Simulation summary

With r2SCAN+rVV10, we obtain for the reaction O-La(C5H5)2* + H2O → O-La(C5H5)(OH)* + CpH (co-reactant's ligand exchange; following O-H* + LaCp3 → O-La(C5H5)2* + CpH; the grafted La is bonded to two O and two OH of the surface) on α-cristobalite SiO2(101) with 4.9 single silanols per nm² (1.63 nm² cell) a zero-point energy correction to the activation barrier from the adsorbed state of -0.19 eV, a ΔZPE‡ relative to the separated reactants of -0.07 eV, a ZPE correction to E_ads (before reaction) of 0.12 eV and a ΔZPE (separated reactants → separated products) of 0.02 eV.

With r2SCAN+rVV10, we obtain for the etch step (*Si)2(*SiH)SiBr + Br2(g) → (*Si)2SiBr2 + *SiHBr (Br2 breaking the Si-Si dimer bond) on H/Si(100)-(2×1) with H-Si-Si-H dimers (simulation box with 1.18 nm² in-plane area) a ZPE correction to the activation energy from the adsorbed state of -0.02 eV, a ZPE correction to ETS (referenced to the separated reactants) of 0.00 eV and a ZPE correction to E_ads (before reaction) of 0.01 eV.